Calculated properties

ZnPdCu2 (P4/mmm) by WC (remark: doubtful: the cell and its end members may not have kept one structure) -> ΔE_mix vs. Pm-3m PdCu and Pm-3m ZnCu -155.0 meV per atom